Computed values

With r2SCAN on HSE06 geometries, we obtain for Ti on Hf's site next to Zr on Hf's site in HfO2 [Pca21] (charge -1, spin 1/2, about C1 symmetry, nucleus: Hf with 7 O at 2.05 to 2.29 Å, 3.37 Å from the atom with the most spin) (remark: hardly checked against measurements for such a metal; the electron may be partly the host's own; the isotropic part lacks core polarization) a ¹⁷⁷Hf isotropic hyperfine parameter a_iso of 6.79 MHz and an axial part (A∥ − A_iso)/2 of the ¹⁷⁷Hf hyperfine tensor of -0.20 MHz.